Calculated properties

third transition state in the aqueous cleavage of the Ge-O bond of Ge(OH)3-OGe(OH)3 (a cluster model of GeO2) by acid hydrolysis with H3O⁺, 3 further explicit waters, etchant at 1 mol/L, associative path; at this point: H transfer by B3LYP-D4/C-PCM → Ge–O(leaving group) distance 2.059 Å, imaginary frequency magnitude 548 cm-1
second transition state in the aqueous cleavage of the Ge-O bond of Ge(OH)3-OGe(OH)3 (a cluster model of GeO2) by HF2⁻ with NH4⁺, 3 further explicit waters, etchant at 1 mol/L, its parts already together, associative path; at this point: H transfer by B3LYP-D4/C-PCM → Ge–O(leaving group) distance 1.950 Å, imaginary frequency magnitude 141 cm-1
fourth transition state in the aqueous cleavage of the Ge-O bond of Ge(OH)F2-OGe(OH)3 (a cluster model of GeO2) by water, 3 further explicit waters, in pure water, associative path; at this point: H transfer by B3LYP-D4/C-PCM → Ge–O(leaving group) distance 1.953 Å, imaginary frequency magnitude 511 cm-1
the second intermediate in the aqueous cleavage of the Ge-O bond of Ge(OGeH3)(OH)2-OGeH3 (a cluster model of GeO2) by HF, 3 further explicit waters, etchant at 1 mol/L, associative path; at this point: adduct by B3LYP-D4/C-PCM → Ge–O(leaving group) distance 1.946 Å, Ge-F bond length (entering group) 1.864 Å, new bond–leaving group bond angle 179 deg
second intermediate in the aqueous cleavage of the Ge-O bond of Ge(OH)3-OH by H3PO4, 3 further explicit waters, etchant at 1 mol/L, associative path; at this point: adduct by B3LYP-D4/C-PCM → Ge–O(leaving group) distance 2.123 Å
fourth transition state in the aqueous cleavage of the Ge-O bond of GeF3-OSiH3 (a cluster model of SiGe's oxide) by F⁻, 3 further explicit waters, etchant at 1 mol/L, associative path; at this point: Ge-O breaks by B3LYP-D4/C-PCM → Ge–O(leaving group) distance 3.066 Å, imaginary frequency magnitude 64 cm-1
first TS of the aqueous Ge(OH)F2-OGe(OH)3 + HCl reaction (Ge-O bond breaking, cluster model of GeO2), 3 further explicit waters, etchant at 1 mol/L, its parts already together, associative path; at this point: Ge-Cl forms by B3LYP-D4/C-PCM → Ge–O(leaving group) distance 1.742 Å, imaginary frequency magnitude 59 cm-1, interatomic distance r(Ge-Cl) for the developing bond 3.115 Å, ∠(incoming group···central atom–leaving group) 82 deg
intermediate in the aqueous cleavage of the Ge-O bond of GeH3-OH by HCl, 3 further explicit waters, etchant at 1 mol/L, its parts already together, associative path; at this point: adduct by B3LYP-D4/C-PCM → Ge–O(leaving group) distance 2.321 Å, Ge-Cl bond length (entering group) 2.381 Å, new bond–leaving group bond angle 177 deg
the second intermediate in the aqueous cleavage of the Ge-O bond of Ge(OH)3-OSiH3 (a cluster model of SiGe's oxide) by HCl, 3 further explicit waters, etchant at 1 mol/L, its parts already together, associative path; at this point: adduct by B3LYP-D4/C-PCM → Ge–O(leaving group) distance 2.029 Å, Ge-Cl bond length (entering group) 2.296 Å, new bond–leaving group bond angle 179 deg
the second intermediate in the aqueous cleavage of the Ge-O bond of Ge(OH)F2-OGe(OH)3 (a cluster model of GeO2) by H2O2 (keeping its O-O bond), 3 further explicit waters, etchant at 1 mol/L, associative path; at this point: adduct by B3LYP-D4/C-PCM → Ge–O(leaving group) distance 1.823 Å
the third intermediate in the aqueous cleavage of the Ge-O bond of GeF3-OGe(OH)3 (a cluster model of GeO2) by HF with H3O⁺, 3 further explicit waters, etchant at 1 mol/L, its parts already together, associative path; at this point: adduct by B3LYP-D4/C-PCM → Ge–O(leaving group) distance 1.977 Å
the third transition state in the aqueous cleavage of the Ge-O bond of Ge(OH)3-OSiH3 (a cluster model of SiGe's oxide) by HF, 3 further explicit waters, etchant at 1 mol/L, associative path; at this point: Ge-O breaks by B3LYP-D4/C-PCM → Ge–O(leaving group) distance 2.795 Å, imaginary frequency magnitude 108 cm-1
second transition state in the aqueous cleavage of the Ge-O bond of Ge(OH)2F-OGe(OH)3 (a cluster model of GeO2) by acid hydrolysis with H3O⁺, 3 further explicit waters, etchant at 1 mol/L, associative path; at this point: H transfer by B3LYP-D4/C-PCM → Ge–O(leaving group) distance 1.790 Å, imaginary frequency magnitude 532 cm-1
the fourth transition state in the aqueous cleavage of the Ge-O bond of GeF3-OGe(OH)3 (a cluster model of GeO2) by H3PO4, 3 further explicit waters, etchant at 1 mol/L, associative path; at this point: Ge-O breaks by B3LYP-D4/C-PCM → Ge–O(leaving group) distance 2.557 Å, imaginary frequency magnitude 46 cm-1
first TS of the aqueous GeH2(SiH3)-OH + HCl reaction (Ge-O bond breaking, cluster model of SiGe), 3 further explicit waters, etchant at 1 mol/L, its parts already together, associative path; at this point: Ge-Cl forms and 2 H transfers by B3LYP-D4/C-PCM → Ge–O(leaving group) distance 1.893 Å, imaginary frequency magnitude 431 cm-1, interatomic distance r(Ge-Cl) for the developing bond 3.085 Å, ∠(incoming group···central atom–leaving group) 170 deg
the fourth intermediate in the aqueous cleavage of the Ge-O bond of Ge(OH)F2-OGe(OH)3 (a cluster model of GeO2) by water, 3 further explicit waters, in pure water, associative path; at this point: adduct by B3LYP-D4/C-PCM → Ge–O(leaving group) distance 2.108 Å
the gas-phase protolysis GeCl4 + HCOOH → GeCl3OCHO + HCl by ωB97X-D3(BJ) → length of the newly formed Ge–O bond in the first product 1.80 Å, Mayer bond index for the Ge-O bond formed in the first product 1.01, Hirshfeld atomic charge of germanium in product 1 0.49 e, r(H–Cl) for the bond formed in the second product 1.28 Å, MBO(H–Cl) for the new bond in the second product 0.99
third transition state in the aqueous cleavage of the Ge-O bond of Ge(OH)3-OSiH3 (a cluster model of SiGe's oxide) by acetic acid, 3 further explicit waters, etchant at 1 mol/L, associative path; at this point: Ge-O breaks by B3LYP-D4/C-PCM → Ge–O(leaving group) distance 2.872 Å, imaginary frequency magnitude 49 cm-1
third transition state in the aqueous cleavage of the Ge-O bond of Ge(OH)F2-OGe(OH)3 (a cluster model of GeO2) by F⁻, 3 further explicit waters, etchant at 1 mol/L, associative path; at this point: 3 H transfers by B3LYP-D4/C-PCM → Ge–O(leaving group) distance 1.914 Å, imaginary frequency magnitude 578 cm-1
second transition state in the aqueous cleavage of the Ge-O bond of GeCl3-OGeH3 (a cluster model of GeO2) by H2O2 (keeping its O-O bond), 3 further explicit waters, etchant at 1 mol/L, associative path; at this point: H transfer by B3LYP-D4/C-PCM → Ge–O(leaving group) distance 1.781 Å, imaginary frequency magnitude 474 cm-1
Ge(OH)3-OGe(OH)3 (GeO2 cluster model) + Cl⁻ at TS1 of aqueous Ge-O bond cleavage, 3 further explicit waters, etchant at 1 mol/L, associative path; at this point: Ge-Cl forms by B3LYP-D4/C-PCM → Ge–O(leaving group) distance 1.791 Å, imaginary frequency magnitude 85 cm-1, interatomic distance r(Ge-Cl) for the developing bond 2.887 Å, ∠(incoming group···central atom–leaving group) 174 deg
the third intermediate in the aqueous cleavage of the Ge-O bond of GeCl2(OH)-OGeH3 (a cluster model of GeO2) by F⁻, 3 further explicit waters, etchant at 1 mol/L, associative path; at this point: adduct by B3LYP-D4/C-PCM → Ge–O(leaving group) distance 2.017 Å, Ge-F bond length (entering group) 1.831 Å, new bond–leaving group bond angle 88 deg
gaseous GeOF, name: fluorooxogermanium by ωB97X-D3(BJ) → germanium–oxygen distance 1.677 Å, germanium–fluorine distance 1.743 Å, bond angle ∠(F–Ge–O) 116 deg
the third transition state in the aqueous cleavage of the Ge-O bond of Ge(OH)2F-OGe(OH)3 (a cluster model of GeO2) by water, 3 further explicit waters, in pure water, associative path; at this point: H transfer by B3LYP-D4/C-PCM → Ge–O(leaving group) distance 1.935 Å, imaginary frequency magnitude 504 cm-1